hafnium disilicide [Cmcm], Si antisite on the Hf site; r²SCAN + dilute-defect thermodynamics (remark: not checked against measurements); effective (Arrhenius) formation energy at 300 °C (stoichiometric crystal): 1.72 eV; effective (Arrhenius) formation energy at 300 °C (0.2 at.% excess Hf): 3.61 eV; effective (Arrhenius) formation energy at 300 °C (0.2 at.% excess Si): 0.78 eV
Al6Re [Cmcm], Re on Al's site, site of multiplicity 8 and symmetry 2..; RPBE + dilute-defect thermodynamics (remark: not checked against measurements); effective (Arrhenius) formation energy at 300 °C (stoichiometric crystal): 2.32 eV; effective (Arrhenius) formation energy at 300 °C (0.2 at.% excess Al): 3.49 eV; effective (Arrhenius) formation energy at 300 °C (0.2 at.% excess Re): 0.48 eV
HfAl [Cmcm], interstitial Hf, in an open site, not as a dumbbell, lowest such form found; r²SCAN + dilute-defect thermodynamics (remark: not checked against measurements); effective (Arrhenius) formation energy at 300 °C (stoichiometric crystal): 4.40 eV; effective (Arrhenius) formation energy at 300 °C (0.2 at.% excess Al): 5.07 eV; effective (Arrhenius) formation energy at 300 °C (0.2 at.% excess Hf): 3.73 eV
zirconium disilicide [Cmcm], Zr antisite on the Si site, lowest among the forms found for sites of Wyckoff multiplicity 4 and point symmetry m2m; PBEsol + dilute-defect thermodynamics (remark: not checked against measurements); effective (Arrhenius) formation energy at 300 °C (stoichiometric crystal): 3.99 eV; effective (Arrhenius) formation energy at 300 °C (0.2 at.% excess Si): 5.80 eV; effective (Arrhenius) formation energy at 300 °C (0.2 at.% excess Zr): 0.21 eV
Al3Zr [Pm-3m], Al vacancy; r²SCAN + dilute-defect thermodynamics (remark: this method missed its lab check on diffusion in compounds); effective (Arrhenius) formation energy at 300 °C (stoichiometric crystal): 0.66 eV; effective (Arrhenius) formation energy at 300 °C (0.2 at.% excess Al): 0.89 eV; effective (Arrhenius) formation energy at 300 °C (0.2 at.% excess Zr): 0.40 eV
titanium disilicide [Fddd], Ti antisite on the Si site, a < b < c axis setting; PBEsol + dilute-defect thermodynamics (remark: not checked against measurements); effective (Arrhenius) formation energy at 300 °C (stoichiometric crystal): 2.53 eV; effective (Arrhenius) formation energy at 300 °C (0.2 at.% excess Si): 5.35 eV; effective (Arrhenius) formation energy at 300 °C (0.2 at.% excess Ti): 0.00 eV
Ni2Al3 [P-3m1], Al on Ni's site; RPBE + dilute-defect thermodynamics (remark: not checked against measurements); effective (Arrhenius) formation energy at 300 °C (stoichiometric crystal): 0.51 eV; effective (Arrhenius) formation energy at 300 °C (0.2 at.% excess Al): 0.00 eV; effective (Arrhenius) formation energy at 300 °C (0.2 at.% excess Ni): 1.38 eV
AuAl2 [Fm-3m], Al on Au's site; RPBE + dilute-defect thermodynamics (remark: not checked against measurements); effective (Arrhenius) formation energy at 300 °C (stoichiometric crystal): 1.17 eV; effective (Arrhenius) formation energy at 300 °C (0.2 at.% excess Al): 0.00 eV; effective (Arrhenius) formation energy at 300 °C (0.2 at.% excess Au): 2.33 eV
Zr-Al compound Zr4Al3 [P6/mmm], Al antisite on the Zr site, site symmetry 6mm, multiplicity 2; PBEsol + dilute-defect thermodynamics (remark: not checked against measurements); effective (Arrhenius) formation energy at 300 °C (stoichiometric crystal): 1.53 eV; effective (Arrhenius) formation energy at 300 °C (0.2 at.% excess Al): 0.11 eV; effective (Arrhenius) formation energy at 300 °C (0.2 at.% excess Zr): 2.94 eV
Mo-Al compound Mo3Al [Pm-3n], Al self-interstitial, Al-Mo dumbbell on the Mo site, approximately along ⟨011⟩; PBEsol + dilute-defect thermodynamics (remark: not checked against measurements); effective (Arrhenius) formation energy at 300 °C (stoichiometric crystal): 7.08 eV; effective (Arrhenius) formation energy at 300 °C (0.2 at.% excess Al): 6.07 eV; effective (Arrhenius) formation energy at 300 °C (0.2 at.% excess Mo): 8.10 eV
dinickel silicide [Pnma], Ni self-interstitial, Ni-Ni split interstitial at an Ni site, axis close to ⟨001⟩; RPBE + dilute-defect thermodynamics (remark: not checked against measurements); effective (Arrhenius) formation energy at 300 °C (stoichiometric crystal): 3.00 eV; effective (Arrhenius) formation energy at 300 °C (0.2 at.% excess Ni): 2.73 eV; effective (Arrhenius) formation energy at 300 °C (0.2 at.% excess Si): 3.79 eV
dizirconium silicide [I4/mcm], vacancy on the Si sublattice; RPBE + dilute-defect thermodynamics (remark: the same calculation in r2SCAN missed its lab check on diffusion in compounds); effective (Arrhenius) formation energy at 300 °C (stoichiometric crystal): 2.30 eV; effective (Arrhenius) formation energy at 300 °C (0.2 at.% excess Si): 3.84 eV; effective (Arrhenius) formation energy at 300 °C (0.2 at.% excess Zr): 0.18 eV
Ru-Al compound Ru2Al3 [I4/mmm], Ru antisite on the Al site, site symmetry 4mm, multiplicity 4; RPBE + dilute-defect thermodynamics (remark: not checked against measurements; uses lower magnetic states in which it wasn't relaxed); effective (Arrhenius) formation energy at 300 °C (stoichiometric crystal): 1.80 eV; effective (Arrhenius) formation energy at 300 °C (0.2 at.% excess Al): 3.57 eV; effective (Arrhenius) formation energy at 300 °C (0.2 at.% excess Ru): 0.01 eV
Sc-Al compound ScAl [Pm-3m], scandium antisite on the aluminum site paired with aluminum interstitial, most stable of the geometries considered; PBEsol + dilute-defect thermodynamics (remark: not checked against measurements); effective (Arrhenius) formation energy at 300 °C (stoichiometric crystal): 3.87 eV; effective (Arrhenius) formation energy at 300 °C (0.2 at.% excess Al): 4.37 eV; effective (Arrhenius) formation energy at 300 °C (0.2 at.% excess Sc): 3.40 eV
Cu-Al compound Cu3Al [Pmmn], Al antisite on the Cu site, mm2 site, 2 equivalent positions per conventional cell, b axis longer than a; r²SCAN + dilute-defect thermodynamics (remark: not checked against measurements); effective (Arrhenius) formation energy at 300 °C (stoichiometric crystal): 0.39 eV; effective (Arrhenius) formation energy at 300 °C (0.2 at.% excess Al): 0.03 eV; effective (Arrhenius) formation energy at 300 °C (0.2 at.% excess Cu): 0.74 eV
vanadium disilicide [P6222], Si antisite on the vanadium site; r²SCAN + dilute-defect thermodynamics (remark: not checked against measurements); effective (Arrhenius) formation energy at 300 °C (stoichiometric crystal): 3.48 eV; effective (Arrhenius) formation energy at 300 °C (0.2 at.% excess Si): 0.35 eV; effective (Arrhenius) formation energy at 300 °C (0.2 at.% excess V): 5.55 eV